Computed values

[optB88-vdW on rev-vdW-DF2 geometries] pristine (001) facet of monoclinic-phase ZrO2, ordered monolayer of the amine C12H27N (R-NH2 → RNH2*, R = dodecyl) (remark: this kind of calculation missed its lab check; at one density or more, includes a rearrangement of the surface): grafting density that minimizes the energy per molecule (candidates 2.48 and 3.73) = 3.73 molecules/nm²